DFT results

At the r²SCAN (our DFT code, on a learned potential's structure) level, the Ir Σ3(111) grain boundary with Si substituted at the loose site (2× supercell) shows a specific resistance of 0.812 fΩ m².
According to r²SCAN (VASP, unrelaxed, k points: 3, spin orbit: False), In for Ge in the film (site 15, with 5 Ti, 2 Ge and 2 Si as neighbours) at a contact of amorphous Ti0.50(Si,Ge)0.50 on Si0.5Ge0.5, wide sample 4 has a segregation energy relative to the bulk of -0.29 eV and a change in n-type Schottky barrier height of 0.003 eV.
According to the mean of r²SCAN and BEEF-vdW, oxygen on Os(0001) at +3% strain has an E_ads(O) at 1/4 ML of -2.74 eV, an energy of adsorption of additional oxygen from 1/4 up to 1/2 monolayer coverage of -2.17 eV, a differential O chemisorption energy (1/2 → 1 ML) of -1.68 eV, a work function shift at 1/4 ML coverage of 0.01 eV, a wavenumber of the perpendicular mode of adsorbed O at 1/4 ML of 471 cm-1 and an energy change on swapping the surface and subsurface layers under oxygen of 0.00 eV per atom.
At the r²SCAN (CP2K, on a learned potential's structure, mesh ang: 28, transmission mesh ang: 130) level, a (20-21) grain boundary in Ru with S in hole 3 shows a specific resistance of 0.711 fΩ m².
According to r²SCAN (VASP, relaxed), Sb substituting for Si in plane 2 (site 1, 4 Si neighbors) at the a-Co0.50Si0.50/Si interface, sample 4 has a segregation energy relative to the bulk of -0.74 eV, a change in n-type Schottky barrier height of -0.340 eV and an added volume ΔV from the dopant of 7.54 Å³.
At the r2SCAN level, a-Ti0.50(Si,Ge)0.50/Si0.5Ge0.5 (wide contact sample 9, dopant: C on Ge, plane 3, site 5, NN: 2 Ge, 2 Si) shows an added volume ΔV from the dopant of -16.3 Å³, an energy remaining after the dopant is removed of 0.00044 eV and an abs(ΔV) remaining after removal of the dopant of 0.082 Å³.
At the HSE06+SOC level, P for Si in plane 2 (site 2, with 1 Co and 4 Si as neighbours) at a contact of amorphous Co0.50Si0.50 on Si, sample 1 shows a segregation energy relative to the bulk of -0.92 eV and a change in n-type Schottky barrier height of -0.200 eV.
According to HSE06+SOC, the phosphorus dopant replacing silicon at film site 12, next to 4 Ti and 4 Si atoms, in sample 1 of an amorphous Ti0.33Si0.67 contact to silicon has a segregation energy relative to the bulk of -0.75 eV and a change in n-type Schottky barrier height of 0.055 eV.
According to HSE06 (CP2K, on relaxed structures, arrangements: 3, test path: True), the O–Si(IV)–O pathway for silicon migration at the interface between (110) silicon and SiO2 at a strain of +3.2% (model A, around site 8, 129° and 153° Si–O–Si angles) has an E_m of 0.52 eV.
According to r²SCAN (VASP, unrelaxed, k points: 2), Si-site B at the junction of amorphous Ti0.50Si0.50 with Si (sample no. 7, layer 1, site no. 3, local environment: 4 Ti, 2 Si) has a segregation energy relative to the bulk of -0.52 eV and a change in n-type Schottky barrier height of 0.08 eV.
At the HSE06 level, the interfacial As hop via Si³⁺-O-Si⁴⁺ ((110) Si/SiO2, model A, crossing site 6, θ(Si-O-Si) = 131°) shows an energy after the jump minus energy before of 0.280 eV and an E_m of 0.76 eV.
At the MP2 (PySCF) level, H3Si–GeH3 bond insertion by AlCl shows an activation barrier for insertion of 113.36 kJ/mol.
At the LDA (VASP, on a learned potential's structure, grain ang: 16, mesh ang: 48, relaxed ang: 10) level, a Σ11(113) iridium grain boundary with silicon occupying interstice 1 and hydrogen replacing the host atom at the tight site shows an average segregation energy per defect of -0.6 eV and a grain boundary excess energy of -0.93 J m⁻².
At the r²SCAN (VASP, relaxed, k points: 3) level, P for Si in plane 5 (site 3, with 1 Ge and 3 Si as neighbours) at a contact of amorphous Ti0.50(Si,Ge)0.50 on Si0.5Ge0.5, wide sample 3 shows a segregation energy relative to the bulk of -0.7 eV, a change in n-type Schottky barrier height of -0.398 eV and an added volume ΔV from the dopant of -0.258 Å³.
At the r²SCAN (VASP, unrelaxed, k points: 2, spin orbit: False) level, In substituting for Si in plane 3 (site 4, 4 Si neighbors) at the a-Ti0.33Si0.67/Si interface, sample 2 shows a segregation energy relative to the bulk of -0.93 eV and a change in n-type Schottky barrier height of 0.530 eV.
At the LDA (SIESTA, unrelaxed, basis: single-ζ polarised, mesh ang: 24, reach ang: 9, transmission mesh ang: 90) level, a Σ3 coincidence site lattice (CSL) boundary on the (111) plane of Mo shows a specific resistance of 0.728 fΩ m².